LAK on r2SCAN geometries run on a-InZnO (In:Zn = 2:1), O atom (bonded to 3 In at 2.04 to 2.09 Å) (the higher in coupling of 2 such), quenched sample no. 3, free of defects (remark: such values missed their lab check; a learned potential made the glass) finished: ¹⁷O quadrupolar coupling constant C_Q = 5.74 MHz